DFT results

| compound | space group | system | functional | remark | work function Φ [eV] |
|---|---|---|---|---|---|
| TaAsTe | Immm | (001) surface, 12.9 Å film | DFT-PBEsol | - | 4.70 |
| Sc4RhGa3 | - | (110) film, about 9 Å thick | DFT-r2SCAN | - | 3.90 |
| Rh1 S4 Ti2 | C2/m | (110) face, 9.7 Å film | DFT-PBEsol | - | 4.99 |
| NiAs-type aluminium phosphide | P63/mmc | (10-10) face, 15.5 Å film | HSE12 | - | 6.18 |
| Fe3GeTe2 (FGT) | P63/mmc | 2D slab, 1 layer | rVV10 | - | 4.34 |
| Au5Ag2 | C2/c | (001) surface, 7.5 Å film | r2SCAN+SOC | - | 4.72 |
| Ta2VFe | Fm-3m | (110) surface, 4.3 Å film | HISS | doubtful | 4.64 |
| PdAg4Sn | C2/m | (100) surface, 8.6 Å film | DFT-PBEsol | doubtful | 4.39 |
| Al3 Co1 Ni2 Ru2 | R3m | (11-20) face, 6.1 Å film | BLYP | - | 4.21 |
| C4 V1 W1 Zr2 | - | (11-20) slab, about 8 Å thick | DFT-r2SCAN | - | 3.49 |
| Ge2 Mo1 Si4 Ti2 | C222 | (001) face, 6.5 Å film | DFT-HSE06 | - | 3.76 |
| Nb1 Pt2 | Immm | (110) face, 9.1 Å film | DFT-PBEsol | - | 4.93 |
| Al3 Rh1 Sn2 Y3 | P-62m | (10-10) face, 18.6 Å film | DFT-PBEsol | - | 3.48 |
| Cu1 In1 Y4 | P21/m | (001) face, 8.4 Å film | DFT-PBEsol | - | 3.75 |
| Co1 Nb2 Rh1 | P4/mmm | (110) face, 4.0 Å film | DFT-HSE06 | - | 4.13 |
| Sc3 Zr1 | P4/mmm | (110) face, 11.3 Å film | vdW-DF2 | - | 3.41 |
| Ir1 W1 | P4/mmm | (110) face, 9.7 Å film | WC | - | 4.87 |
| Ga3 Nb4 V1 | I4/mcm | (101) face, 6.7 Å film | DFT-HSE06 | - | 3.82 |
| C1 Hf2 Si1 | P63/mmc | (11-20) face, 4.9 Å film | DFT-r2SCAN | - | 3.28 |
| Co3 Hf1 Zr2 | P-3m1 | (10-10) face, 3.8 Å film | HISS | doubtful | 3.21 |
| Ag3 La1 Sb2 | P-3m1 | (10-10) face, 8.0 Å film | mBEEF | - | 4.27 |
| Ag4 Rh1 Sc5 | P4/mmm | (101) face, 6.5 Å film | optB88-vdW | - | 3.55 |
| S3 Ta1 Te1 W1 | - | Br on the Te site in a sheet, 1 in 6 | DFT-PBEsol | doubtful | 5.65 |
| Al2 Au1 Ga1 La1 | Imm2 | (100) face, 4.3 Å film | DFT (LDA) | - | 4.29 |